First-principles data

second transition state in the aqueous cleavage of the Zn-O bond of Zn(OH)(H2O)2-OIn(OH)2(H2O) (a cluster model of an oxide of In, Ga, Zn or Sn, such as IGZO or ITO) by HCl, 3 further explicit waters, etchant at 1 mol/L, its parts already together, a path on which the metal first binds the new group; at this point: Zn-O breaks
functional: B3LYP-D4/C-PCM
distance between the central Zn and the leaving O: 2.914 Å
abs(ν$_{imag}$): 82 cm⁻¹